Calculated properties

bare Pt(111), H2 adsorbed on a full inhibitor layer of 3-hexyne (bound by hexyne → C6H9* + ½ H2; 3.0 per nm²), 1.67 nm² cell / r2SCAN+rVV10 / shortest distance from the molecule's H to the surface's H: 2.50 Å / net Bader charge of the adsorbed molecule: 0.00 e
amorphous WO3 with 4.1 OH per nm² (a model of tungsten's native oxide), carrying the product of O-H* + MoCp2H2 → O-MoH2(C5H5)* + CpH, H2 adsorbed, 1.46 nm² cell / r2SCAN+rVV10 (remark: one patch of a glass that a learned potential made) / shortest distance from the molecule's H to the surface's H: 2.00 Å / net Bader charge of the adsorbed molecule: 0.01 e
TiN(111), with a full layer of O in the places of the next N, and H on one O in three, carrying the product of O-H* + RuCpEt(CO)2 → O-RuEt(CO)2* + CpH, H2 adsorbed, 0.93 nm² supercell / r2SCAN+rVV10 (remark: the precursor's own reaction is doubtful) / shortest distance from the molecule's H to the surface's H: 2.20 Å / net Bader charge of the adsorbed molecule: 0.01 e
wurtzite CoO(0001) with 5.7 bridging OH per nm² (a model of cobalt's native oxide), carrying the product of Ru(EtCp)2 → C14H17Ru* + H* (by C-H scission, and then H2O leaves to the gas, taking the surface's OH with it), H2 adsorbed, 1.40 nm² cell / r2SCAN+rVV10 (remark: the precursor's own reaction is doubtful) / shortest distance from the molecule's H to the surface's H: 2.41 Å / net Bader charge of the adsorbed molecule: -0.01 e
SiC (4H polytype, (0001) surface, one H bound to each top Si), methoxo(methyl)bis(methylcyclopentadienyl)hafnium adsorbed, 0.98 nm² supercell / r2SCAN+rVV10 (remark: on the hexagonally stacked one of this polytype's two terraces) / shortest distance from the molecule's H to the surface's H: 2.17 Å / net Bader charge of the adsorbed molecule: -0.02 e
amorphous Ta2O5 with 4.7 OH/nm² after O-H* + Ru(cymene)(chd) → O-Ru(cymene)(chd·H)*, H2 adsorbed, 1.27 nm² supercell / r2SCAN+rVV10 (remark: one patch of a glass that a learned potential made; the slab has a lower form) / shortest distance from the molecule's H to the surface's H: 2.12 Å / net Bader charge of the adsorbed molecule: 0.00 e
clean W(110), H2 adsorbed on a full inhibitor layer of 1-hexyne (bound by BuCCH → C6H9* + ½ H2; 5.4 per nm²), 1.48 nm² supercell / r2SCAN+rVV10 / shortest distance from the molecule's H to the surface's H: 2.18 Å / net Bader charge of the adsorbed molecule: -0.02 e